First-principles data

DFT (PBEsol) predicts that YTa7O19 (P-6c2) (ε_biax = +1.5% in the (0001) plane, all other strains zero) (remark: without LO-TO splitting) has a top zone-centre optical mode of 959 cm-1.

DFT (PBEsol) predicts that A15 Mo3Ge (Pm-3n) (at 6 GPa) (remark: doubtful) has a near-Fermi-level density of states (DOS, window half-width ≈ 0.2 eV) of 0.510 states/eV per atom.